First-principles data

According to r2SCAN, the (11-20) surface of titanium niobium aluminum carbide (TiNbAlC) in P-6m2 (6.1 Å film) has an E_vac − EF of 3.35 eV.
According to PBE, the (110) surface of Hf5CN4 in I4/m (15.3 Å film) has an E_vac − EF of 2.67 eV.
According to r2SCAN, the (10-10) surface of Mo3CP2 in R32 (6.2 Å film) has an E_vac − EF of 4.37 eV.
According to PW91, the (0001) surface of lithium silver phosphide (Li2AgP) in P63/mmc (15.3 Å film) has an E_vac − EF of 2.10 eV.
At the r2SCAN level, the (11-20) surface of Co2Al intermetallic in P-3m1 (4.0 Å film) (remark: doubtful) shows an E_vac − EF of 4.55 eV.
According to PBEsol, the (110) surface of RuCoAl2 in P4/mmm (4.1 Å film) has an E_vac − EF of 4.74 eV.
According to PBE, a film with its surfaces parallel to the (001) planes of LiAg intermetallic (about 9 Å thick, with Cd for the outermost Ag) has an E_vac − EF of 3.36 eV.
At the optB88-vdW level, the (100) surface of Ta2NbC3 in C2/m (20.0 Å film) shows an E_vac − EF of 3.92 eV.